Calculated properties

[r²SCAN+rVV10] Sc4SeTe4(201) slab (space group #12): work function = 4.04 eV